Simulation summary

Within DFT (PBEsol), WO3 in P-421m (-0.75% biaxial strain in the (100) plane) (remark: without LO-TO splitting) is found to have a highest Γ-point phonon frequency of 1035 1/cm.

La5Ag in P4/mmm, No. 123 (+3% equibiaxial strain in (110)) was studied in HSE12s, where its calculated electronic band gap equals 0.00 eV.